At the r2SCAN on HSE06 geometries level, the complex formed by a C-for-B substitution and a B vacancy in zinc blende BN (charge -1, spin 1/2, about Cs symmetry, nucleus: N with 3 B at 1.47 to 1.48 Å, 2.75 Å from the atom with the most spin, mean of 2 alike) shows a C_Q(¹⁴N) of -2.54 MHz and a spin-up minus spin-down electron count in the atom's Voronoi cell of 0.102 electrons.